DFT results

Task: estimate the LAK on r²SCAN geometries result for InGaZnO₄:W (R3m, 11.1% substitution on the Zn site, [W] = 1.4×10²¹ cm⁻³) (crystal with Ga and Zn in separate layers, periodic array of neutral dopants, at the undoped r2SCAN lattice, site symmetry m, no spin-orbit coupling) (remark: the same calculation in HSE06 missed its lab check).
Answer: computed change in the band gap (undoped host with as many electrons in jellium) 0.043 eV, rise of the absorption edge (undoped host with as many electrons in jellium) 1.903 eV, optical effective mass (undoped host with as many electrons in jellium) 0.622 m_e and unscreened plasma energy (undoped host with as many electrons in jellium) 2.46 eV

Task: estimate the optB88-vdW//r²SCAN+rVV10 result for the reaction Mo(CO)6 → Mo(CO)5* + CO* at a full inhibitor layer of bis(dimethylamino)dimethylsilane (bound by SiMe2(NMe2)2 → SiC4H12N* + C2H6N*; 1.3 per nm²), less one molecule per cell, on clean W(110) surface (1.48 nm² cell) (remark: not checked against measurements; an unconfirmed saddle).
Answer: transition-state energy (relative to the separated reactants) -4.26 eV, activation barrier (from the adsorbed state) 0.05 eV and shift of the transition-state energy by the inhibitor (inhibited less uninhibited surface, each at its best site) 0.24 eV

Q: What does rev-vdW-DF2//r²SCAN+rVV10 give for the reaction [CHO2]* + Hf(NMe2)4 → NMe2* + [CHO2]Hf(NMe2)3 (Hf(NMe2)4 = tetrakis(dimethylamido)hafnium) at a full inhibitor layer of HCOOH (bound by HCOOH + OH* → CHO2* + H2O; 4.1 per nm²), less one molecule per cell, on amorphous SiO2 with 4.1 OH per nm² (1.45 nm² cell) (remark: not checked against measurements; a higher saddle may lie on the way; one patch of a glass that a learned potential made; the slab has a lower form)?
A: The transition-state energy (relative to the separated reactants) is 0.09 eV and the activation barrier (from the adsorbed state) is 0.93 eV.

Q: What does LDA give for a B1-MgO/B1-BeO (110) superlattice (2 and 2 cation planes in turn, stress-free, space group P1, pseudocubic axes a ≤ b) (remark: not checked against measurements; the rock-salt cell is probably only metastable)?
A: The lattice constant a is 4.050 Å, the lattice constant b is 4.052 Å, the lattice constant c is 4.228 Å, the volume per formula unit is 17.28 Å³ and the largest deviation of a cell angle from 90° is 3.7 degrees.

Q: What does ωB97X-D3(BJ) give for the entrance-channel complex of the gas-phase Co(CH₂CHCH₂)(CO)₃ + Zn(C₂H₅)₂ → Co(C₂H₅)(CO)₃ + Zn(CH₂CHCH₂)(C₂H₅) exchange reaction (singlet)?
A: The Co-C distance (bond that the reaction breaks) is 2.05 Å, the Co-C Mayer bond order (bond that the reaction breaks) is 0.88, the Zn-C distance (bond that the reaction breaks) is 2.29 Å, the Zn-C Mayer bond order (bond that the reaction breaks) is 0.38, the Co-C distance (bond that the reaction forms) is 2.11 Å and the Co-C Mayer bond order (bond that the reaction forms) is 0.62.

Task: estimate the r²SCAN + Boltzmann transport with electron-phonon scattering result for Heusler InZrNi₂ (No. 225) (remark: this method missed its lab check on Hall coefficients for a constant mean free path).
Answer: ordinary weak-field Hall coefficient at 295 K (negative if electron-like) -0.649 ×10⁻¹⁰ m³/C and phonon-limited Hall mobility at 295 K 1.3 cm²/(V s)

Task: estimate the PBEsol + transition-state theory with r²SCAN vibrations result for CoSi₂ (No. 225) (0.2 at.% excess Co) (remark: the same calculation in r2SCAN missed its lab check on diffusion in compounds; a lower path may exist).
Answer: Arrhenius activation energy at 300 °C of the net-transport (not tracer) diffusivity of Co 2.56 eV

Task: estimate the r²SCAN result for the metal with the most spin at interstitial H (charge 0; with a neutral H atom or a hole on O) in amorphous Ga-Zn-O with Ga:Zn = 2:1 (remark: a learned potential made the glass; the isotropic part lacks core polarization; such forms are almost never the stable ones; some sites aren't minima in HSE06).
Answer: isotropic ⁶⁷Zn hyperfine coupling (mean over 4 sites where that is Zn) -58.0 MHz, isotropic ⁶⁷Zn hyperfine coupling (lowest of 4 sites where that is Zn) -82.0 MHz, isotropic ⁶⁷Zn hyperfine coupling (highest of 4 sites where that is Zn) -44.0 MHz and scatter (1σ) of the isotropic ⁶⁷Zn hyperfine coupling (over 4 sites where that is Zn) 18 MHz

Task: estimate the r²SCAN-D4//ωB97X-D3(BJ) result for the gas-phase dissociative ionization e⁻ + Zr(SiMe3)Cl3 → Zr(SiMe3)Cl2 + Cl⁺ + 2 e⁻ (remark: not checked against measurements).
Answer: thermochemical threshold energy at 0 K 18.33 eV

Q: What does r²SCAN+rVV10 give for an unsupported 6-cation-layer HfO₂ (101) slab cleaved from the tetragonal P42/nmc phase (indexed on a 3.6 × 3.6 × 5.2 Å cell, bare, doped with 2 Nd for Hf and 1 O vacancy per 45 Å² cell, dopants in the second cation layer) (remark: not checked against measurements; the doped film is only metastable; the k-mesh can miss a band edge; 4f levels left out)?
A: The ionisation energy (face near the dopants) is 5.80 eV, the ionisation energy (far face) is 7.15 eV, the electron affinity (face near the dopants) is 2.01 eV, the electron affinity (far face) is 3.36 eV and the computed band gap (counting any surface states) is 3.8 eV.

Q: What does r²SCAN give for polar Pca2₁ HfO₂ containing Mg on 3.12% of cation sites together with compensating O-site vacancies on 1.56% of O sites ((001) film at 0% biaxial strain, one quasi-random Hf31MgO63 cell) (remark: not checked against measurements)?
A: The lattice constant a is 5.239 Å, the lattice constant b is 5.028 Å and the lattice constant c is 5.070 Å.

Q: What does ωB97M-V//ωB97X-D3(BJ) give for the gas-phase dissociative electron attachment e⁻ + HiPr-fmd → (CH3)2CHNHCHNC(CH3)2⁻ + H (parent molecule: N,N'-diisopropylformamidine) (remark: not checked against measurements)?
A: The thermochemical threshold energy at 0 K is 3.55 eV.